At the rev-vdW-DF2 level, subsurface interstitial N under the stepped Mo(321) surface (the most weakly bound atom of an adsorbed layer of 10.8 N atoms/nm² (6 per cell), with the others left on the surface, most stable site up to 2.15 Å deep) (remark: metastable, as a structure with another adatom moved lies lower) shows a wavenumber ν̃ of the lowest of three localised nitrogen vibrations in a static lattice of 442 cm-1, a wavenumber ν̃ of the second highest of three localised nitrogen vibrations in a static lattice of 514 cm-1 and a highest of three vibrational eigenfrequencies with only the N atom free to move of 727 cm-1.